When ordered In0.25Ga0.75Sb(11-20) (space group R3m, #160) (film 8.9 angstroms in thickness) is calculated with DFT-PBE, the E_vac − E_VBM is 4.6 eV.